First-principles data

amorphous InGaZnO4 of low density (5.24 g/cm³), O atom (bonded to 2 In and 1 Ga at 1.83 to 2.15 Å), defect-free, quenched sample 1
functional: r2SCAN
remark: such values missed their lab check; a learned potential made the glass
electric quadrupole coupling constant C_Q of the O-17 nucleus: 5.05 MHz
electric field gradient asymmetry parameter: 0.29

intermediate in the gas-phase exchange of ligands between InCl3 and BH3 to give InHCl2 and BH2Cl, spin singlet, original and newly formed bonds coexisting
functional: ωB97X-D3(BJ)
ΔS(298 K, 1 bar) relative to separated reactants: -128.7 J/(mol K)
length of the additional In-B bond between the two reactants: 2.61 Å
MBO of the extra In–B bond between the two reactants: 0.17
q_Hirshfeld (first reactant fragment): 0.16 e

Ru(0001) (clean surface), HfCl4 adsorbed on a full inhibitor layer of butanethiol (bound by BuSH → C4H9S* + ½ H2; 5.7 per nm²), 1.57 nm² surface unit cell, gas-phase pressure of 10 Pa
functional: transition-state theory on rev-vdW-DF2//r2SCAN+rVV10
remark: not checked against measurements; with estimated vibrations
log10(equilibrium coverage) of the molecularly adsorbed species at 250 °C, as a fraction of sites and with reactions neglected: -10.5

TiO2 in the rutile structure, (101) film at +1% biaxial strain, space group P21/c, the ideal rutile cell's axes
functional: LDA
remark: not checked against measurements
a-axis lattice constant: 4.574 Å
cell length b: 4.597 Å
unit cell parameter c: 2.912 Å
V/f.u.: 30.61 Å3
greatest deviation of any interaxial angle from 90°: 0.9 degrees

tetragonal (P42/nmc) HfO2 with Sm on 6.25% of the cation sites and compensating vacancies on 1.56% of the O sites, stress-free, one quasi-random Hf30Sm2O63 cell
functional: r2SCAN+rVV10
remark: not checked against measurements; the tetragonal cell is distorted, and is tetragonal only on average
smallest pseudocubic lattice constant: 5.079 Å
middle pseudocubic lattice parameter: 5.108 Å
largest of the three pseudocubic cell lengths: 5.139 Å

H2(ads) → 2 H(ads) on Mo(110)
functional: r2SCAN+rVV10//rev-vdW-DF2
remark: the same calculation in rev-vdW-DF2 missed its lab check; it probably has a faster way to split
energy barrier for the surface reaction from the adsorbed initial state: 0.05 eV
ETS relative to the gas-phase reactant: -0.45 eV

amorphous SiO2, reaction Si-O + CH3OH → Si-OCH3 + H-O of one molecule with one Si-O bond, at one 1.63 Å bond picked for a low transition state, with the attacked Si bonded to 4 O, and the leaving O to 2 Si at an angle of 125° to the bond
functional: rev-vdW-DF2 on r2SCAN+rVV10 geometries
remark: not checked against measurements; a learned potential made the glass
ΔE(free molecule + empty glass → pre-reaction complex): -0.17 eV

Si36O75H6 model of amorphous SiO2 with a 1:6 OH-to-Si ratio, one CH4 molecule, most favorable site in one cell, center to nearest glass atom 3.3 Å before insertion, shortest contact after insertion 2.73 Å for H–O
functional: r2SCAN+rVV10
remark: not checked against measurements; the glass is a bond-switching model
binding energy of the dissolved species in the host (free gas as zero, negative if bound): -0.38 eV
solution-energy zero-point correction ΔE_ZPE: 0.04 eV

amorphous HfO2 network, reaction Hf-O + H2 → Hf-H + H-O of one molecule with one Hf-O bond, attack on the Hf of an HfO7 unit at one 1.92 Å bond chosen for a low saddle point, leaving O shared by 2 Hf with a bridging angle of 113°
functional: PBE0-D3(BJ) on r2SCAN+rVV10 geometries
remark: a learned potential made the glass; the attacked bond doesn't fully break; a higher saddle may lie on the way
computed Γ-point band gap of the cell at the transition state: 6.19 eV

SiBrI3 adsorbed on the Si-terminated C54 TiSi2(111) surface
functional: optB88-vdW//rev-vdW-DF2
remark: the same calculation in rev-vdW-DF2 missed its lab check
adsorption energy E_ads (negative = bound): -0.84 eV
formation energy with HBr(g), SiH4(g), HI(g) and H2(g) as reference species: -3.66 eV

CC(O)CHC(C)O(a) → CHC(C)O(a) + CCO(a) on the rhodium (211) surface
functional: harmonic transition-state theory on r2SCAN+rVV10//rev-vdW-DF2
remark: the same calculation in rev-vdW-DF2 missed its lab check on barriers; the slab's lower magnetic state isn't used
log10 k_fwd (s⁻¹) at 200 °C: -2.2
log10 k_fwd (s⁻¹) at 300 °C: 0.8
log10 k_fwd (s⁻¹) at 400 °C: 2.8
lg(k_rev/s⁻¹) at 300 °C, site-normalised, unit coverages: -0.1

polar Pca2₁ ZrO2 containing Ca on 3.12% of cation sites together with compensating O-site vacancies on 1.56% of O sites, ε_biax = +1%, (001) film, one Zr31CaO63 SQS, monodomain, axes: 1 long, 3 along P (P = 0 in fluorite)
functional: LDA
remark: not checked against measurements
stress-form piezoelectric constant (e33): -1.87 C m⁻²
stress-form piezoelectric constant (e31): -1.30 C m⁻²
stress-form piezoelectric constant (e32): -1.71 C m⁻²
stress-form piezoelectric constant (e15): -0.24 C m⁻²
stress-form piezoelectric constant (e24): 0.67 C m⁻²

H/Si(110) surface, H-covered everywhere but the reaction site, reaction GaCl3(g) → GaCl2* + Cl* (dissociative adsorption) at two bonded surface atoms (bare Si and bare Si), lateral cell area of 1.25 nm²
functional: HSE06-D3(BJ)//r2SCAN+rVV10 with a CCSD(T) cluster correction
remark: not checked against measurements
reaction energy with the separated reactants as the zero of energy, to the product: -2.91 eV

gas-phase reaction Ti(OEt)4 + H2S → Ti(OEt)3(SH) + EtOH
functional: transition-state theory on ωB97M-V//PBE0-D3(BJ)
remark: not checked against measurements; the saddle lies below the separated products; the barrier from the reactants' complex may be much higher
base-10 logarithm of the per-molecule reaction rate in s⁻¹ at 200 °C and p(co-reactant) = 100 Pa: -2.0
base-10 logarithm of the per-molecule reaction rate in s⁻¹ at 300 °C and p(co-reactant) = 100 Pa: -1.4
base-10 logarithm of the per-molecule reaction rate in s⁻¹ at 400 °C and p(co-reactant) = 100 Pa: -0.9

P_Ta substitutional defect in amorphous Ta4N5, mean across local environments, one per site
functional: r2SCAN
remark: not checked against measurements; a learned potential made the glass; sites were chosen for an easy hop of the host's atom
Em (hop into adjacent Ta vacancy): 1.15 eV

amorphous Al2O3 with 7.2 OH per nm², reaction BuNH2* → BuNH2 at a full inhibitor layer of butylamine (bound by BuNH2 + OH* → C4H10N* + H2O; 3.6 per nm²), 1.11 nm² cell
functional: rev-vdW-DF2//r2SCAN+rVV10
remark: r2SCAN+rVV10 missed its lab check on layers' densities and losses; one patch of a glass that a learned potential made; other bonds change too; the slab has a lower form
reaction energy with products at infinite separation: 0.90 eV